DFT-HSE06 predicts that the (10-10) BiHfSbO6 surface [P-31c] (a half layer of Bi2O4 termination above HfSb, from the bulk band edges) has an ionization potential of 6.5 eV.
r2SCAN+U gives the (110) face of VO2(A) [P4/ncc] (2 O termination above VO, from the bulk band edges) an ionization potential of 5.8 eV.
DFT-r2SCAN predicts that the (221) CuBSeS surface [Cc] (CuS termination above CuB2SeS, from the bulk band edges) has an ionization potential of 5.1 eV.
DFT-HSE06 predicts that the (100) BaPO3F surface [P21/c] (Ba termination above O, from the bulk band edges) has an ionization potential of 6.7 eV.
DFT-r2SCAN predicts that the (10-14) surface of MgCdO2 [R-3m] (ending in O over MgCd, from the bulk band edges) has an ionization potential of 5.2 eV.
r2SCAN+U+rVV10 predicts that the (001) TiOCl surface [Pmmn] (Cl termination above Ti, from the bulk band edges) has an ionization potential of 6.1 eV.
r2SCAN+U predicts that the (010) InV2O6 surface [C2] (InO2 termination above V, from the bulk band edges) has an ionization potential of 5.3 eV.
r2SCAN+rVV10 gives the (001) BaYAgSe3 surface [Cmcm] (a half layer of BaAgSe termination above Se, from the bulk band edges) an ionization potential of 4.7 eV.